First-principles data

DFT (PBE) predicts that Sc2BGe2 [I4/mmm] has a D(E) averaged from about 0.2 eV below to about 0.2 eV above E_F of 0.572 states/eV per atom, an unscreened plasma energy averaged over polarisation directions of 3.795 eV, an in-plane Drude plasma frequency of 3.023 eV, a Drude plasma energy ħω_p along the c axis of 4.993 eV, a directionally averaged resistivity–mean free path product of 15.99 10⁻¹⁶ Ω m² and a ρλ perpendicular to the c-axis of 21.43 10⁻¹⁶ Ω m². AM05 predicts that WS3 [#221] has a D(E) averaged from about 0.2 eV below to about 0.2 eV above E_F of 0.625 states/eV per atom, a mean Fermi speed of 5.363 10⁵ m/s, a G_VRH of 43.82 GPa, a Hill-averaged Young's modulus of 115.1 GPa, a C11 of 234.7 GPa and a C12 of 36.98 GPa. r2SCAN meta-GGA gives TaSiCSn [#25] (uniaxially strained by -1.5% along [001], zero transverse strain) a D(E) averaged from about 0.2 eV below to about 0.2 eV above E_F of 0.588 states/eV per atom. DFT (PBEsol) gives YHg [#221] a D(E) averaged from about 0.2 eV below to about 0.2 eV above E_F of 1.028 states/eV per atom and a mean Fermi speed of 3.691 10⁵ m/s.